First-principles data

compound	system	theory	remark	isotropic hyperfine parameter a for ²⁷Al [MHz]	b(²⁷Al) = (A∥ − A_iso)/2 [MHz]
wurtzite AlN	Hf–Zr complex (Hf_Al–Zr_Al), charge -1, spin 1/2, about Cs symmetry, nucleus: Al with 4 N at 1.85 to 1.90 Å, 4.12 Å from the atom with the most spin, mean of 2 alike	PBEsol on HSE06 geometries	the isotropic part lacks core polarization	-1.82	1.65